Computed values

Calculations on Sc7TaAg4Zn4 (I4/mmm) (small pair separation) with r2SCAN yield a minimum distance between the two tantalum atoms of 2.729 Å.